crystal  space group  case  functional  remark  result
β-phase Si3N4(0001) covered by 6.0 OH and 6.0 NH per nm²  -  bis(cyclopentadienyl)dihydridomolybdenum adsorbed, A = 1.50 nm² per cell  r²SCAN+rVV10  not checked against measurements; the slab has a lower form  ΔE_ads for the molecularly adsorbed state (negative = stable) -0.86 eV
MgO  Fm-3m  interstitial fluorine atom (F_i), in the lowest-lying minimum on its diffusion path  HSE06 hybrid DFT  not checked against measurements  ΔV_rel (q = +1, EF = EV) 15.1 Å³; V_rel (q = +1, EF = CBM) 25.5 Å³
SiH4 adsorbed on bare Co(0001)  -  coverage 1.19 per nm², reacted: split into SiH3 (on Co) and H (on Co), 1 Si-H bond opened  rev-vdW-DF2  -  d_min(Si_ads-Co_surf) 2.23 angstrom
H-covered Si0.5Ge0.5(100)-(2×1) in which both atoms of every dimer carry one H each  -  reaction Si-H* + SiH3Me → Si-SiH2Me* + H2 (SiH3Me = methylsilane), supercell area 1.22 nm², p_gas = 10 Pa  transition-state theory on optB88-vdW//r²SCAN+rVV10  r2SCAN+rVV10 missed its lab check on sticking probabilities; one random arrangement of the alloy; other bonds change too; with estimated vibrations  log10(k/s⁻¹) from the adsorbed state at 250 °C -7.9
cubic BAs  F-43m  interstitial C, charge +1, 1 unpaired electron, no free-carrier scattering, 1e20 defects/cm³  PBEsol (partly with r²SCAN force constants) + T-matrix and Boltzmann transport  the same calculation in r2SCAN missed its lab check on dopants that give free carriers; leaves out scattering by the defect's spin or reorientation; from a small supercell, whose images affect the defect strongly  thermal conductivity (lattice part, 200 K) 192 W/m·K; thermal conductivity (lattice part, 400 K) 127 W/m·K; thermal conductivity (lattice part, 600 K) 100 W/m·K
the reaction HCOOH* → CHOH* + O* on Ru(10-15)  -  -  rev-vdW-DF2  this method missed its lab check  intrinsic activation energy of the surface step, from the adsorbed reactant 0.75 eV; ETS − E(gas-phase reactant) -0.56 eV
gaseous InMe2(SH)  -  name: dimethyl(sulfanyl)indium  ωB97X-D3(BJ)  -  zero-point energy 2.197 eV
surface reaction Al(CH3)2_ads → Al(CH3)_ads + CH3_ads over Mo(321)  -  -  r²SCAN+rVV10//rev-vdW-DF2  the same calculation in rev-vdW-DF2 missed its lab check  intrinsic activation energy of the surface step, from the adsorbed reactant 0.06 eV
amorphous InGaZnO4  -  O atom (bonded to 1 In, 1 Ga and 2 Zn; 3.23 Å from the defect) at an O vacancy (charge +2; the missing O was bonded to 2 In and 2 Zn; nearest metals Zn at 2.0 Å, In at 2.2 Å, In at 2.5 Å, Zn at 2.6 Å and Ga at 3.1 Å)  r2SCAN meta-GGA  not checked against measurements; a learned potential made the glass; includes a lasting rearrangement of the glass; without the cell's charged background, about 0.2 eV higher per unit of positive charge; with the core hole its sign may differ  initial-state contribution to the O 1s binding energy shift from the average over O atoms in the defect-free film 0.14 eV; initial-state chemical shift of the O 1s XPS binding energy from the same atom's defect-free value 0.13 eV
amorphous oxide of In and Ga in the atomic ratio 3:1  -  In atom (bonded to 4 O; to 5 O without the defect; 3.57 Å from the defect) at an O vacancy holding one H (charge -1; as H on metal; the missing O was bonded to 3 In and 1 Ga; nearest metals In at 2.0 Å, Ga at 2.1 Å, In at 2.5 Å, In at 3.3 Å and In at 3.6 Å)  LAK on r²SCAN geometries  such values missed their lab check, which had only other elements; a learned potential made the glass; it may ionize in a larger cell; metals trap two of the electrons, and in HSE06 such forms are almost never as stable as charge +1; includes a lasting rearrangement of the glass  ¹¹⁵In quadrupole coupling C_Q (eQV_zz/h) -278 MHz
boron-doped wurtzite Al0.67Sc0.33N (12.5% of cation sites)  -  zero external stress, random alloy modelled by one Al26Sc16B6N48 SQS  r2SCAN meta-GGA  the same calculation in r2SCAN+rVV10 missed its lab check  ε∞ (E ⊥ c) 5.18; out-of-plane optical dielectric constant (parallel to c) 5.31
gaseous GaH2(NH2)⁻  -  doublet, anion of: amidodihydridogallium  ωB97X-D3(BJ)  the ion is at best metastable  distance between the central Ga atom and a coordinating H atom 1.618 angstrom; Ga-N internuclear distance 1.940 angstrom; θ_H-Ga-H 114 deg; angle H-Ga-N 109 deg
SiO2 on the polar faces of 4H-SiC (model 4)  -  C atom (bonded to 3 C at 1.63 to 1.64 Å and 1 Cl at 1.79 Å; bonded to the added Cl; 0.9 Å into the 4H-SiC from the interface at the Si face (0001) of 4H-SiC) at a C dangling bond (backed by three C, a C on a Si site of the top layer) with added Cl (charge 0; at the interface at the Si face (0001) of 4H-SiC) in a stack  r²SCAN ΔSCF on HSE06 geometries  atoms' shifts narrowly missed their lab check; one small model of the interface  ΔBE(C 1s) vs. the interior average of defect-free 4H-SiC 4.09 eV
unimolecular gas-phase decomposition of Ru(CO)(NH3) to Ru(NH3) + CO  -  -  B2GP-PLYP-D3(BJ)//ωB97X-D3(BJ)  not checked against measurements; a ground state's spin is unsure  bond dissociation energy (BDE) at 0 K 3.06 eV
a-WO3 surface (4.1 OH nm⁻²) representing the native oxide of tungsten  -  reaction Ru(tmm)(CO)3 → Ru(tmm)(CO)2* + CO (Ru(tmm)(CO)3 = tricarbonyl(trimethylenemethane)ruthenium) at a full inhibitor layer of trimethoxy(propyl)silane (bound by Si(nPr)(OMe)3 + H* → SiC5H13O2* + CH4O; 2.0 per nm²), A = 1.46 nm² per cell  HSE06-D3(BJ)//r²SCAN+rVV10  not checked against measurements; one patch of a glass that a learned potential made  ΔE, separated reactants → adsorbed products 1.39 eV; net reaction energy with reactants and products at infinite separation 1.39 eV
Sc dopant on the Al sublattice at the (21-30)-plane 180° domain wall in wurtzite AlN  -  wall: IDB*, kink spacing: 2½ cells, step: motion of these kinks, biaxial strain normal to polar axis: +4%, defect charge: 0, wall area per defect: 83 Å²  r²SCAN+rVV10  not checked against measurements  barrier to the wall stepping through the defect in the more favourable direction 0.507 eV; energy barrier for the domain wall to step through the defect in the harder direction 0.513 eV; Ea for domain-wall motion past the defect (overall, easy direction) 0.821 eV; overall barrier to wall passage through the defect, higher-barrier direction 0.867 eV; barrier to domain-wall motion in the defect-free reference, same wall area 0.665 eV